Computed values

Compound	System	Theory	Remark	Reaction energy of the ligand's uptake [eV]
β-ZrF4(100) with one added ZrF4 unit	reaction ZrBr* + F* + SiBr4(g) → ZrBr2* + SiFBr3(g) at the added Zr atom (originally bonded to 6 F), 1.54 nm² surface cell	RPBE//r2SCAN+rVV10	not checked against measurements	0.48
ZnF2(110)	reaction Zn* + F* + CF3COOH(g) → Zn(CF3COO)* + HF(g) at a top Zn atom (originally bonded to 5 F), 1.65 nm² cell	RPBE//r2SCAN+rVV10	not checked against measurements	0.03
fluorinated monoclinic HfO2(-111), with 18.3 F per nm²	reaction Hf(OCH3)2* + F* + CH3OH(g) → Hf(OCH3)3* + HF(g) at a top Hf atom (originally bonded to 6 F; already out on the surface, 6.3 Å from its lattice site), in a rebuilt form of the surface, 1.31 nm² cell	ωB97M-V//r2SCAN+rVV10	not checked against measurements; includes a rearrangement of the surface; the surface has many rebuilt forms, and lower ones may exist; the surface is metastable, as it has a lower form	0.17
β-ZrF4(100) with one added ZrF4 unit	reaction Zr(NH2)* + F* + NH3(g) → Zr(NH2)2* + HF(g) at the added Zr atom (originally bonded to 6 F), 1.54 nm² surface cell	r2SCAN+rVV10	not checked against measurements; a state may be metastable	0.75
fluorinated In2O3(111) surface of the bixbyite phase at a F coverage of 3.4 nm⁻²	reaction In(NH2)* + F* + NH3(g) → In(NH2)2* + HF(g) at a top In atom (originally bonded to 3 O and 3 F), 1.78 nm² surface cell	rev-vdW-DF2//r2SCAN+rVV10	not checked against measurements	0.73
sixfold-coordinated site on the α-AlF3 (01-12) surface	reaction Al* + pyridine(g) → Al(py)* (py = pyridine) at a top Al atom (originally bonded to 6 F), 1.92 nm² surface cell	r2SCAN+rVV10	not checked against measurements; a state may be metastable	-1.95
five-coordinate site of ScF3(100)	reaction Sc* + F* + Hacnac(g) → Sc(acnac)* + HF(g) (acnac = 4-iminopent-2-en-2-olate) at a top Sc atom (originally bonded to 5 F), 1.62 nm² surface cell	r2SCAN+rVV10	not checked against measurements; includes a rearrangement of the surface	-0.48
SnF4 (001)	reaction Sn(CH3CN)* + CH3CN(g) → Sn(CH3CN)2* at a top Sn atom (originally bonded to 6 F), 1.65 nm² surface cell	HSE06-D3(BJ)//r2SCAN+rVV10	not checked against measurements; a state may be metastable	-0.56
fluorinated Y2O3(111) surface of the bixbyite phase at a F coverage of 3.1 nm⁻²	reaction YH* + F* + SiH4(g) → YH2* + SiH3F(g) at a top Y atom (originally bonded to 3 O and 3 F), 1.94 nm² surface cell	HSE06-D3(BJ)//r2SCAN+rVV10	not checked against measurements	1.24
β-PbF2 (111) facet	reaction Pb* + PMe3(g) → Pb(PMe3)* at a top Pb atom (originally bonded to 7 F), 1.35 nm² surface cell	r2SCAN+rVV10	not checked against measurements	-0.69
chlorinated monoclinic HfO2(-111) surface at a Cl coverage of 9.2 nm⁻²	reaction Hf(CF3COO)2* + Cl* + CF3COOH(g) → Hf(CF3COO)3* + HCl(g) at a top Hf atom (originally bonded to 4 O and 3 Cl), 1.31 nm² surface cell	ωB97M-V//r2SCAN+rVV10	not checked against measurements; includes the strain of a crowded layer; may include a rearrangement of the surface	-0.68
(111) surface of nickel with one adatom	reaction Ni(CO)3* + CO(g) → Ni(CO)4* at the added Ni atom (originally bonded to 3 Ni), 1.30 nm² surface cell	r2SCAN+rVV10	not checked against measurements; a ligand lies nearer to the terrace than to the adatom; a state may be metastable	-1.30